The (10-11) surface of rhombohedral LaAg$_8$Te$_6$ in R-3 (12.6 Å thick layer) was studied in MACE-MPA-0 (machine-learned potential), where its surface energy γ equals 0.17 J/m².